DFT results

r2SCAN+rVV10 predicts that the Zn_2 cluster on H-terminated 4H-SiC(0001) (one H per top-layer Si atom) (lowest-energy flat-lying configuration) has a shortest Zn-Zn distance in the cluster of 2.86 Å, a shortest bond length to surface H of 3.01 Å, a q_B(cluster) of 0.04 e, a total Hirshfeld spin moment of the cluster of 0.0 Bohr magnetons and a metal–support adhesion energy of the whole cluster, with the free cluster held in its adsorbed shape (positive if bound) of 0.24 eV.
r2SCAN+rVV10 gives an adsorbed Zn5 cluster on the basal plane of monolayer 1T-HfS2 (lowest-energy flat-lying configuration) a shortest Zn-Zn distance in the cluster of 2.41 Å, a shortest bond length to surface S of 2.44 Å, a q_B(cluster) of 1.44 e, a total Hirshfeld spin moment of the cluster of 0.0 Bohr magnetons and a metal–support adhesion energy of the whole cluster, with the free cluster held in its adsorbed shape (positive if bound) of 3.87 eV.